Computed values

crystal & space group & system & theory & remark & ρ$_{res}$ [μΩ-cm] & concentration-normalised residual resistivity of the defects [μΩ cm per % of sites] \\
\hline
Cu & Fm$\bar{3}$m, no. 225 & random substitution of copper by phosphorus, c = 5.8/100 per lattice site, no phonons, direction-averaged & LDA + Kubo-Greenwood on PBEsol geometries & not checked against measurements & 32.0 & 5.5 \\